First-principles data

formula  space group  system  theory  A(¹³C) principal value (smallest in magnitude) [MHz]  ¹³C hyperfine tensor eigenvalue with the second-largest absolute value [MHz]  A(¹³C) principal value (largest in magnitude) [MHz]  core-polarization correction to the ¹³C Fermi-contact hyperfine coupling [MHz]
4H-SiC  P63mc  Ga on Si's site next to a vacancy of C, 4H polytype, charge 0, spin 1/2, on the hexagonal site of Si and the quasi-cubic site of C, about Cs symmetry, nucleus: C with 4 Si at 1.87 to 1.89 Å, 4.88 Å from the atom with the most spin, mean of 2 alike  HSE06  21.4  21.9  30.3  -2.44